formula; symmetry; case; functional; remark; result
rhombohedral ordered Au2Se0.5S0.5; R-3m, No. 166; -; DFT-r2SCAN; doubtful: it relaxed to a cell whose proportions differ from the given one's by over 8%; density of states within about 0.4 eV of the Fermi level 0.512 states/eV per atom
monoclinic Co2Ru4Ni6Cu3; C2/m, No. 12; -0.75% uniaxial deformation along [010]; N12; -; "density of states within about 0.4 eV of the Fermi level 1.241 states/eV per atom; spin polarisation near the Fermi level -6.52 %; largest spin moment on one atom 0.600 μB"
orthorhombic Zr3Co3Zn2Hg; Ama2, No. 40; ordering with Pm symmetry, 67% of pairs unlike; DFT-HSE06; -; "density of states within about 0.4 eV of the Fermi level 0.420 states/eV per atom; spin polarisation near the Fermi level 17.00 %; largest spin moment on one atom 1.875 μB"
hexagonal niobium diselenide (NbSe2); P63/mmc, No. 194; under biaxial strain of -3% in the (0001) plane, other dimensions fixed; v2-sregTM; -; density of states within about 0.4 eV of the Fermi level 0.579 states/eV per atom
NiAs-type IrSn; -; -; DFT-r2SCAN; -; density of states within about 0.4 eV of the Fermi level 0.404 states/eV per atom
hexagonal MnCrB4; P6/mmm, No. 191; -; DFT-r2SCAN; -; "density of states within about 0.4 eV of the Fermi level 0.320 states/eV per atom; spin polarisation near the Fermi level 34.26 %; largest spin moment on one atom 2.788 μB"
orthorhombic ordered Ag2In0.5Ga0.5; Cmcm, No. 63; under biaxial strain of -1.5% in the (100) plane, other dimensions fixed; DFT-HSE06; -; "density of states within about 0.4 eV of the Fermi level 0.190 states/eV per atom; energy relative to the unstrained cell 5.205 meV/atom; mean in-plane stress, positive in tension -3.125 GPa"
MnCoPd2Pt8; I4mm; -; DFT-r2SCAN; -; "density of states within about 0.4 eV of the Fermi level 1.044 states/eV per atom; largest spin moment on one atom 4.020 μB"
monoclinic Ni6Cu2SnPb11; Pm, No. 6; -; r²SCAN+rVV10; -; density of states within about 0.4 eV of the Fermi level 0.480 states/eV per atom
Pt6AlIn; P4/mmm; P4/mmm order with 33% unlike pairs; WC; -; density of states within about 0.4 eV of the Fermi level 0.632 states/eV per atom
monoclinic CrPt5; Pm, No. 6; with the lattice vectors of CrAu5; DFT-HSE06; doubtful: this method may have relaxed the cell to another structure than the given one; "density of states within about 0.4 eV of the Fermi level 0.710 states/eV per atom; spin polarisation near the Fermi level -8.28 %; largest spin moment on one atom 3.628 μB"
tetragonal Cr5B3; I4/mcm, No. 140; P = 3 GPa; DFT-HSE06; -; density of states within about 0.4 eV of the Fermi level 0.514 states/eV per atom